Simulation summary

compound	case	method	remark	reactive adsorption energy from the gas (negative if exothermic) [eV]
acetic acid adsorbed on Si(100)-(2×1), with one F on each dimer atom	coverage 0.85 per nm², reacted: 1 of its O on 1 Si, 1 of its C on 1 Si, inserted into a surface bond, and in the surface 1 Si-Si bond opened	r2SCAN+rVV10	not checked against measurements; other products may be lower	-1.45